Q: What does GGA-PBEsol give for the (100) surface of LaAu2Ag2 (I4/mmm) (8.0 Å film)?
A: The surface energy γ is 1.1 J/m2.